Calculated properties

1. monoclinic magnesium vanadium oxide (Mg5VO6) in C2/m: r2SCAN net spin moment 0.00 μB per atom
2. CuVO4 in Imma: r2SCAN+U+rVV10 formation energy from the elements -1.50 eV atom⁻¹
3. tetragonal Ga2Ca3Ge2SiO12 in I41/acd, temperature: 300, mass of: Ge, mass: 118.7: Boltzmann equation in r2SCAN, with Ge's mass set to 118.7 mean phonon Γ/ω at room temperature (r2SCAN BTE, atomic mass of one species altered) 1.35 %, wave-like tunneling fraction of the lattice thermal conductivity at room temperature from the Boltzmann transport equation in r2SCAN with the mass of one element altered 12.00 %, relative weight of four-phonon processes in the scattering of heat-conducting phonons at room temperature after changing the mass of one atomic species (r2SCAN Boltzmann transport) 3.9 %, phonon mean free path at 50% cumulative lattice thermal conductivity at room temperature (BTE, r2SCAN, one element's mass changed) 87.6 nm
4. orthorhombic cobalt silicide (Co2Si3) in Pcca, (010) face, non-spin-polarized: r2SCAN surface energy γ 1.45 J/m^2
5. tetragonal copper mercury indium selenide (CuHg2InSe4) in I-42m: HSE06 formation energy from the elements -0.45 eV atom⁻¹
6. corundum-type Mg4Ta2O9 in P-3c1: r2SCAN static relative permittivity 11.9 [experimental value: static permittivity = 10 (ceramic, microwave frequency)]
7. scheelite-type hafnium germanate: r2SCAN+rVV10 calculated band gap E_g 5.02 eV
8. cubic iron titanium telluride (FeTiTe) in F-43m: HSE06 calculated min. direct gap 2.64 eV
9. monoclinic In2Li2GeS6 in Cc: r2SCAN+rVV10 bulk modulus K 32 GPa
10. perovskite yttrium orthochromite, start: r²SCAN: G₀W₀@r2SCAN QP gap E_g from r2SCAN-based G0W0 3.88 eV, G0W0/r2SCAN lowest spin-allowed direct bandgap 3.92 eV, splitting between majority- and minority-spin conduction band minima in r²SCAN-based G0W0 0.00 eV, VBM spin splitting from G0W0 with an r2SCAN starting point 0.00 eV
11. BaGe2 in Pnma: AMSET without the carriers' screening of phonons (r2SCAN's bands fitted to HSE06's, with spin-orbit coupling) n-type carrier mobility at 600 K computed with AMSET 16 cm² V⁻¹ s⁻¹, n-type PF_max at 600 K calculated with AMSET 17.4 μW/(cm K²), AMSET-predicted Seebeck coefficient α at 600 K for 10¹⁹ cm⁻³ electron doping -422 μV/K, maximum figure of merit zT under electron doping at 600 K using an assumed lattice thermal conductivity 0.56, electron drift mobility along the second-best axis at T = 600 K from AMSET 18 cm² V⁻¹ s⁻¹, Fröhlich scattering rate for electrons in the pristine material at 600 K 131.7 per ps
12. Ba2Nb2O7 in Cmcm, gap: own, wavelength: 589, thickness: 500: r2SCAN with independent particles and r2SCANh's gap, at long wavelengths long-wavelength refractive index (IPA) 2.14, static birefringence Δn (IPA) 0.095